DFT results

[HSE06 on r2SCAN+rVV10 geometries] monoclinic (P21/c) HfO2 with Gd on 6.25% of the cation sites, Ti on 3.12% of the cation sites and compensating vacancies on 1.56% of the O sites, stress-free, one quasi-random Hf29Gd2TiO63 cell (remark: not checked against measurements; 4f levels left out): energy of the highest filled state with respect to the polar Pca2_1 phase's, with the anions as the alignment reference = 0.02 eV, CBM relative to the polar Pca21 phase's CBM, anion-aligned = 0.00 eV